DFT results

MgGa2 (space group I4/mmm) / r2SCAN-L / density of states within about 0.4 eV of the Fermi level: 0.389 states/eV per atom
CuSn2 (space group #225), Sb_{Sn}, 1 out of 16 / DFT (r2SCAN) (remark: doubtful) / density of states within about 0.4 eV of the Fermi level: 0.450 states/eV per atom
ordered ZrW0.5Mo1.5 (space group #166), neutral W_{Zr}, 24-atom supercell / DFT (r2SCAN) / density of states within about 0.4 eV of the Fermi level: 0.550 states/eV per atom
La2Au4GaSi3 (space group #115), neutral La_{Au} (site 1 of 3), 30-atom supercell / HISS / density of states within about 0.4 eV of the Fermi level: 0.278 states/eV per atom
BaIrRhSi2 (space group #119) / DFT (r2SCAN) / density of states within about 0.4 eV of the Fermi level: 0.270 states/eV per atom
Y3Pt12Ga (space group #123), neutral V_{Pt} (site 4 of 5), 32-atom supercell / optPBE-vdW / density of states within about 0.4 eV of the Fermi level: 0.603 states/eV per atom
ordered LaAs0.8Sb0.2 (space group #71), Te_{As} (site 1 of 2), 1 out of 12 / DFT (LDA) / density of states within about 0.4 eV of the Fermi level: 0.169 states/eV per atom
LaAl2Si2 (space group #164), neutral N_{i}, 45-atom supercell / HSE12+SOC / density of states within about 0.4 eV of the Fermi level: 0.250 states/eV per atom
W2Mo9 (space group #12) / DFT (PBEsol) / density of states within about 0.4 eV of the Fermi level: 0.621 states/eV per atom
Nb2CSb (space group #166), neutral V_{Sb}, 28-atom supercell / DFT (r2SCAN) / density of states within about 0.4 eV of the Fermi level: 0.638 states/eV per atom
BaPd2Ag4 (space group #139), neutral V_{Ba}, 28-atom supercell / HSE12s / density of states within about 0.4 eV of the Fermi level: 0.270 states/eV per atom
MgPd2Au5 (space group #55), neutral V_{Pd}, 32-atom supercell / DFT (PBEsol) / density of states within about 0.4 eV of the Fermi level: 0.302 states/eV per atom
Ca2RhPd3Ge4 (space group #115), neutral V_{Rh}, 40-atom supercell / hybrid DFT (HSE06) / density of states within about 0.4 eV of the Fermi level: 0.357 states/eV per atom
Ag6Cu5Al (space group #38), neutral V_{Cu} (next to 4 Ag and 8 Cu), 36-atom supercell / DFT (PBEsol) / density of states within about 0.4 eV of the Fermi level: 0.314 states/eV per atom
Ni2AgSn4 (space group #166), Pt_{Ni}, 1 out of 8 / hybrid DFT (HSE06) / density of states within about 0.4 eV of the Fermi level: 0.289 states/eV per atom
Heusler HfNi2Al (space group #225) / DFT (r2SCAN) / density of states within about 0.4 eV of the Fermi level: 0.643 states/eV per atom